Computed values

1. NbVP2 (No. 44): PET-MAD-S 1.6 (machine-learned potential) lowest optical phonon frequency at Γ (imaginary shown as negative) 196.5 cm⁻¹
2. YSc4N5 (No. 87): DFT (PBE) lowest optical phonon frequency at Γ (imaginary shown as negative) 180.9 cm⁻¹
3. Cd3Zn2S3Se2 (No. 160): PET-MAD-S 1.6+D3(BJ) (machine-learned potential) lowest optical phonon frequency at Γ (imaginary shown as negative) 27.05 cm⁻¹
4. Pd2GeSi (Pmc21): PET-OMAD-S (machine-learned potential) lowest optical phonon frequency at Γ (imaginary shown as negative) 91.97 cm⁻¹
5. FeCo2Ni (No. 123): DFT (PBEsol) lowest optical phonon frequency at Γ (imaginary shown as negative) 145.3 cm⁻¹
6. Ti3CN2 (P-3m1): DFT (PBE) lowest optical phonon frequency at Γ (imaginary shown as negative) 168.4 cm⁻¹
7. RuCoSi2 (P4/mmm): SevenNet-0 (machine-learned potential) lowest optical phonon frequency at Γ (imaginary shown as negative) 59.69 cm⁻¹
8. ordered GaP0.6As0.4 (No. 160): DFT (PBEsol) lowest optical phonon frequency at Γ (imaginary shown as negative) 51.76 cm⁻¹
9. ordered AlP0.5As0.5 (No. 160): PET-OMAD-S (machine-learned potential) lowest optical phonon frequency at Γ (imaginary shown as negative) 56.74 cm⁻¹
10. NbMo5 (No. 65): DFT (PBEsol) lowest optical phonon frequency at Γ (imaginary shown as negative) 75.43 cm⁻¹
11. CdInAlO4 (No. 160): DFT (PBE) lowest optical phonon frequency at Γ (imaginary shown as negative) 69.62 cm⁻¹
12. Ta4WC5 (No. 87): PET-OMAD-S (machine-learned potential) lowest optical phonon frequency at Γ (imaginary shown as negative) -62.96 cm⁻¹
13. Cu2InAlO4 (No. 164): MACE-MPA-0 (machine-learned potential) lowest optical phonon frequency at Γ (imaginary shown as negative) 48.46 cm⁻¹
14. LiCrPBr (No. 156): SevenNet-l3i5 (machine-learned potential) lowest optical phonon frequency at Γ (imaginary shown as negative) 107.1 cm⁻¹
15. Sn2GeSeTe2 (P3m1): PET-OMat-S (machine-learned potential) lowest optical phonon frequency at Γ (imaginary shown as negative) 43.39 cm⁻¹
16. Mg2CdZnO4 (No. 156): MACE-MPA-0 (machine-learned potential) lowest optical phonon frequency at Γ (imaginary shown as negative) 53.52 cm⁻¹
17. SnGeSeTe (R3m): DFT (PBEsol) lowest optical phonon frequency at Γ (imaginary shown as negative) 68.97 cm⁻¹
18. BaSrGa3Al (No. 156): PET-OMAD-S (machine-learned potential) lowest optical phonon frequency at Γ (imaginary shown as negative) 60.97 cm⁻¹
19. SnGe4Si (No. 44): DFT (PBEsol) lowest optical phonon frequency at Γ (imaginary shown as negative) 56.49 cm⁻¹
20. In4NP2As (No. 160): PET-OMat-S+D3(BJ) (machine-learned potential) lowest optical phonon frequency at Γ (imaginary shown as negative) 33.29 cm⁻¹
21. ordered NiGe0.5Si0.5 (No. 11): DFT (PBEsol) lowest optical phonon frequency at Γ (imaginary shown as negative) 126.9 cm⁻¹
22. CoNiB2 (No. 38): PET-OMat-S (machine-learned potential) lowest optical phonon frequency at Γ (imaginary shown as negative) 226.8 cm⁻¹
23. ErRuNiSi2 (No. 119): MACE-MPA-0 (machine-learned potential) lowest optical phonon frequency at Γ (imaginary shown as negative) 107.5 cm⁻¹
24. Y2Sc2InN5 (C2/m): PET-OMat-S+D3(BJ) (machine-learned potential) lowest optical phonon frequency at Γ (imaginary shown as negative) 119.7 cm⁻¹